DFT results

trigonal Al2CS (space group P3m1, #156) by DFT-PBEsol → lattice constant a 3.435 Å, lattice constant c 6.026 Å, density 2.644 g/cm³, mean distance to the nearest neighbour 2.036 Å, shortest distance between two atoms 1.909 Å